DFT results

monoclinic HfO<sub>2</sub>, Fe<sub>Hf</sub> defect, charge +2, spin 3, about C1 symmetry, nucleus: Hf with 7 O at 2.02 to 2.23 Å, 3.91 Å from the atom with the most spin / DFT-HSE06 (remark: a lower, rearranged state exists) / Voronoi spin population of the atom: -0.019 electrons / PAW-sphere s spin population of the atom: -0.001 electrons / p-orbital spin population in the atom's PAW sphere: -0.001 electrons / d-orbital spin population in the atom's PAW sphere: -0.019 electrons
SiH<sub>3</sub>Cl adsorbed on the Si-terminated TaSi<sub>2</sub>(10-12) surface / detailed balance with unit sticking on optB88-vdW//rev-vdW-DF2 (remark: the same calculation in rev-vdW-DF2 missed its lab check on binding energies) / log₁₀ of the desorption rate coefficient in s⁻¹ at 200 °C: 8.4 / log₁₀ of the desorption rate coefficient in s⁻¹ at 300 °C: 9.9 / log₁₀ of the desorption rate coefficient in s⁻¹ at 400 °C: 10.8
CO<sub>2</sub>* → CO* + O* on Rh(111) at a CO precoverage of 9.9 nm⁻², periodic surface cell of 1.01 square nanometres / r2SCAN+rVV10//rev-vdW-DF2 (remark: not checked against measurements; the slab's lower magnetic state isn't used) / reaction energy with each species adsorbed separately: 0.13 eV
wurtzite GaN (space group P6<sub>3</sub>mc, No. 186), (H<sub>i</sub> + Fe<sub>Ga</sub>) complex, charge 0, spin 2, about Cs symmetry, nucleus: Ga with 4 N at 1.92 to 1.96 Å, 3.4 Å from the atom with the most spin / DFT-HSE06 (remark: the isotropic part lacks core polarization) / ⁶⁹Ga principal hyperfine coupling constant (smallest in magnitude): 10.5 MHz / ⁶⁹Ga A-tensor eigenvalue of intermediate magnitude: 10.8 MHz / ⁶⁹Ga A-tensor eigenvalue of largest magnitude: 14.0 MHz
bare Cu(111), reaction [C2H3O2]* + MoO2Cl2 → Cl* + [C2H3O2]MoO2Cl* at a full inhibitor layer of acetic acid (bound by AcOH → C2H3O2* + ½ H2; 6.7 per nm²), 1.48 nm² cell, gas at 10 Pa / transition-state theory on rev-vdW-DF2//r2SCAN+rVV10 (remark: not checked against measurements; from a constrained structure, not a true saddle; the product can fall back, so it assumes a further step that takes 1 s; the top may be a constrained point on the way into the layer; with estimated vibrations) / log10 of the site-normalised net rate (s⁻¹) at 250 °C, parallel reactions not considered: -10.1 / log10 of the site-normalised net rate (s⁻¹) at 400 °C, parallel reactions not considered: -10.7 / log10 of the site-normalised net rate (s⁻¹) at 550 °C, parallel reactions not considered: -11.0
BP (space group F-43m, No. 216), Shockley partial of 90° character, Burgers vector 1/6⟨112⟩, line along ⟨110⟩, glide plane (111), core structure: glide set, with the double-period reconstruction, dipole array with cores 16 Å apart / DFT-r2SCAN (remark: not checked against measurements) / minimum B-P bond length at the B core: 1.90 angstrom / maximum B–P bond length at the B core: 2.10 angstrom / homonuclear B-B bond length, B core: 1.84 angstrom
sinoite (Si<sub>2</sub>N<sub>2</sub>O), (V<sub>N</sub> + Al<sub>Si</sub>) complex, charge -1, spin 1/2, about C1 symmetry, nucleus: Si with 1 O at 1.63 Å and 3 N at 1.70 to 1.72 Å, 5.81 Å from the atom with the most spin / PBEsol on HSE06 geometries / Voronoi spin population of the atom: 0.011 electrons
isolated system of one neutral neon atom and one neutral cesium atom, lowest electronic state obtained, classical binary collision, repulsive part of the potential only, cesium on neon at rest, incident energy in the lab frame / scalar-relativistic r2SCAN (remark: not checked against measurements; the basis may hold a barely bound electron too tightly) / nuclear stopping cross section at 22758 eV: 2590 eV Å²
the third transition state in the aqueous cleavage of the Si-O bond of Si(OH)2F-OH by HF2⁻, 3 further explicit waters, etchant at 1 mol/L, associative path; at this point: Si-O breaks / ωB97M-V/SMD//B3LYP-D4 / Wiberg index of the scissile Si–O bond to the leaving group: 0.26 / IAO-derived charge of the silicon center: 1.99 e / IAO partial charge of the leaving oxygen atom: -0.75 e
amorphous SiO<sub>2</sub> with 4.1 OH/nm², trimethylindium adsorbed, 1.45 nm² periodic slab model / transition-state theory on ωB97M-V//r2SCAN+rVV10 (remark: not checked against measurements; one patch of a glass that a learned potential made; the slab has a lower form) / E<sub>a</sub>(molecular desorption, 250 °C) in the Arrhenius rate law: 0.73 eV / log10 of the molecular desorption rate constant in s⁻¹ at 150 °C: 9.2 / log10 of the molecular desorption rate constant in s⁻¹ at 250 °C: 10.9 / log10 of the molecular desorption rate constant in s⁻¹ at 350 °C: 12.0 / log10 of the molecular desorption rate constant in s⁻¹ at 450 °C: 12.8
amorphous Al<sub>2</sub>O<sub>3</sub> with 7.2 OH groups/nm², C atom (bonded to 2 H, C and N; one of 2 alike) of intact adsorbed trimethyl(pyrrolidino)silane, adsorbate coverage of 0.90 per nm² / r2SCAN ΔSCF on r2SCAN+rVV10 geometries (remark: its lab check passed, but had no case like this; one small patch, and a learned potential made the glass; the surface is metastable, as it has a lower form; a bond of the surface opens) / C 1s core-electron binding energy (CEBE) from the adsorbate-free substrate's vacuum level on a scale anchored to one measured line: 291.11 eV
MeOH adsorbed on bare bixbyite In2O3(111), coverage 0.56 per nm², intact / r2SCAN+rVV10 / Q<sub>Bader</sub>(adsorbate), net: 0.01 e / change in vacuum level on adsorption: -0.31 eV
abstraction reaction SiHCl<sub>3</sub> + NH<sub>2</sub> → SiCl<sub>3</sub> + NH<sub>3</sub> in the gas phase / ωB97M-V//ωB97X-D3(BJ) (remark: this method missed its lab check on activation energies) / activation enthalpy at 298 K relative to the separated reactants on the doublet surface: 15.1 kJ mol⁻¹
the aqueous reaction H2SO4 + Ge(OH)3(OGe(OH)3) → S(O)2(OH)(OGe(OH)3) + Ge(OH)4, undissociated molecules at 1 mol/L in pure water, no explicit solvent / DLPNO-CCSD(T)/CBS//B3LYP-D4 plus ωB97M-V/SMD solvation (remark: checked against only a few measurements) / Gibbs free energy of reaction at 25 °C: -1.0 kJ mol⁻¹
loss of one Cl atom from adsorbed SiBr<sub>2</sub>Cl to the surface, forming SiBr<sub>2</sub>* and Cl*, on Si-terminated NbSi<sub>2</sub>(10-12) / harmonic transition-state theory on r2SCAN+rVV10//rev-vdW-DF2 (remark: the same calculation in rev-vdW-DF2 missed its lab check on barriers) / lg(k<sub>fwd</sub>/s⁻¹) at 200 °C: 9.9 / lg(k<sub>fwd</sub>/s⁻¹) at 300 °C: 10.3 / lg(k<sub>fwd</sub>/s⁻¹) at 400 °C: 10.6 / log10 of the backward rate constant in site⁻¹ s⁻¹ at 300 °C and unit coverages: 6.7
a-InGaZnO (In:Ga:Zn = 1:3:6), Zn atom (bonded to 3 O and 1 H; to 4 O without the defect; 1.78 Å from the defect) at an O vacancy holding two H (charge +2; as one H on metal and a hydroxyl; the missing O was bonded to 1 Ga and 3 Zn; nearest metals Ga at 1.7 Å, Zn at 2.0 Å, Zn at 2.1 Å, Zn at 2.4 Å and Ga at 3.3 Å) / DFT-r2SCAN (remark: not checked against measurements; a learned potential made the glass; includes a lasting rearrangement of the glass; without the cell's charged background, about 0.2 eV higher per unit of positive charge; with the core hole its sign may differ) / initial-state contribution to the Zn 1s binding energy shift from the average over Zn atoms in the defect-free film: 0.84 eV / initial-state zinc 1s core-electron binding energy minus that of the same atom without the defect: 0.83 eV